Calculated properties

PET-OMat-S (machine-learned potential) predicts that Al2 Fe1 Mn4 V1 (#123) (remark: doubtful: the cell and its end members may not have kept one structure) has a mixing energy relative to Mn₂FeAl and Mn₂VAl in the Fm3̄m structure of -2.104 meV per atom.